DFT results

[r²SCAN] rhombohedral lanthanum gallate (R-3c, no. 167): lowest optical phonon at the zone centre (negative if imaginary) = 36.37 cm⁻¹, mean electronic relative permittivity = 4.647, long-wavelength refractive index (mean over directions) = 2.156, birefringence (extraordinary less ordinary index) = -0.052
[HSE06] ordered Mg0.2Cd0.8Te (I-4m2, no. 119), -2% biaxial strain in the (001) plane: lowest optical phonon at the zone centre (negative if imaginary) = 29.64 cm⁻¹
[LDA] Na2AuCl (Fm-3m, no. 225): lowest optical phonon at the zone centre (negative if imaginary) = 80.18 cm⁻¹
[r²SCAN] CsKPdH2 (I4mm, no. 107): lowest optical phonon at the zone centre (negative if imaginary) = 39.02 cm⁻¹, mean electronic relative permittivity = 4.585, long-wavelength refractive index (mean over directions) = 2.141
[LDA] zinc-blende magnesium selenide (F-43m, no. 216), +3% biaxial strain in the (001) plane, other dimensions held: lowest optical phonon at the zone centre (negative if imaginary) = 251.6 cm⁻¹, mean electronic relative permittivity = 4.784, long-wavelength refractive index (mean over directions) = 2.187, birefringence (extraordinary less ordinary index) = -0.004; vs measured: unstrained MgSe (rock salt, Fm-3m): refractive index = 2.44 (at 589 nm); unstrained MgSe (rock-salt, Fm-3m): electronic permittivity = 5.95
[HSE06] Mg3Zn4Se7 (R3, no. 146): lowest optical phonon at the zone centre (negative if imaginary) = 71.43 cm⁻¹
[HSE06] Sn2AsTe (R-3m, no. 166): lowest optical phonon at the zone centre (negative if imaginary) = 20.30 cm⁻¹
[PBEsol] ordered AlAs0.5Sb0.5 (C222, no. 21): lowest optical phonon at the zone centre (negative if imaginary) = 67.21 cm⁻¹